First-principles data

crystal & symmetry & case & method & remark & result \\
\hline
vacuum-separated Hf0.5Zr0.5O2 (011) slab containing 8 cation planes and constructed from the non-centrosymmetric orthorhombic structure (space group Pca2_1) & - & 1 OH⁻ attached to the positive polar surface and 1 H⁺ to the negative one per 75 Å², 1×2 in-plane supercell, polar c axis, Hf planes alternating with Zr planes & r2SCAN+rVV10 & not checked against measurements & average bond length d_avg in cation layer 1 counted from the face on the positive side of the polarization 2.100 angstrom; average bond length d_avg in cation layer 2 counted from the face on the positive side of the polarization 2.144 angstrom; average bond length d_avg in cation layer 3 counted from the face on the positive side of the polarization 2.122 angstrom; average bond length d_avg in cation layer 4 counted from the face on the positive side of the polarization 2.134 angstrom; average bond length d_avg in cation layer 5 counted from the face on the positive side of the polarization 2.129 angstrom; average bond length d_avg in cation layer 6 counted from the face on the positive side of the polarization 2.132 angstrom \\
Ta(NH3)Cp(CO) adsorbed on N-terminated ε-TaN(10-11) & - & - & rev-vdW-DF2 & - & net charge of the adsorbed species by Bader analysis -1.19 e; ΔΦ upon adsorption (1 adsorbate per 1.12 nm²) -1.12 eV; wavenumber of the stiffest harmonic adsorbate mode 3427 cm⁻¹ \\
CMo2 & Pbcn, no. 60 & Ni diffusion via vacancies, substituting for Mo, with an Mo vacancy partner, cell setting a < c < b, rich conditions bounded by the elemental phases or by spontaneous vacancy formation, other compounds neglected & optB86b-vdW on r2SCAN geometries & the same calculation in r2SCAN missed its lab check; a lower path may be missing; diffusion in real samples may be far faster & activation energy for diffusion including vacancy formation in the molybdenum-rich limit 5.08 eV; activation energy for diffusion including vacancy formation in the carbon-rich limit 4.80 eV \\
Al(CH3)F* fragmentation step giving AlF* + CH3* on an IrAl(110) slab with an Al/Ir mixed termination & - & - & rev-vdW-DF2 & - & TS Al···C distance (bond cleavage) 2.88 angstrom; modulus of the imaginary harmonic frequency of the transition structure on a rigid slab 57 cm⁻¹; net QTAIM charge on the adsorbate in the transition state 0.75 e; ZPVE correction to the forward barrier height -0.01 eV \\
Cl on O's site in amorphous Ga-Zn oxide (Ga:Zn = 1:1) & - & at an O site originally bonded to Ga at 1.92 Å, Ga at 1.96 Å, Zn at 2.00 Å, Zn at 2.21 Å & HISS & a learned potential made the glass; not checked against measurements; one site in one model; the ion has left its site, so it's more like an interstitial near a neutral vacancy; includes a lasting rearrangement of the glass & charge-state transition level (-1/+1) under the CBM 0.15 eV \\
one N atom replacing one O atom in amorphous In-Ga-Zn oxide (In:Ga:Zn atomic ratio 2:1:1) & - & where the host O had one 1.87 Å bond to Ga and two bonds to In of 2.10 and 2.25 Å & DD-PBE0 & a learned potential made the glass; not checked against measurements, and a related check on crystals missed; one site in one model & V_O filling energy per ½N2 (charge 0 vacant, -1 occupied, ε_F at the CBM, negative if energy is released) -0.03 eV; V_O filling energy per ½N2 (charge +2 vacant, -1 occupied, ε_F at the CBM, negative if energy is released) -0.48 eV \\
isolated system of one neutral krypton atom and one neutral molybdenum atom & - & state: lowest found, energy reference: free atoms & scalar-relativistic LDA & not checked against measurements & interatomic potential at 1.3 Å 55.03 eV; interatomic potential at 1.4 Å 36.88 eV; interatomic potential at 1.5 Å 24.53 eV; interatomic potential at 1.6 Å 16.29 eV; interatomic potential at 1.8 Å 7.118 eV; interatomic potential at 2 Å 3.166 eV \\
perovskite SrTiO3/LaAlO3 (110) superlattice & - & 3 and 1 cation planes in turn, stress-free, space group Pmma, pseudocubic axes a ≤ b & PBEsol on r2SCAN+rVV10 geometries & not checked against measurements & average Born effective charge of O along the a axis -2.98 e; ⟨Z*_bb⟩ of O -2.98 e; average c-axis Born charge of oxygen -3.01 e \\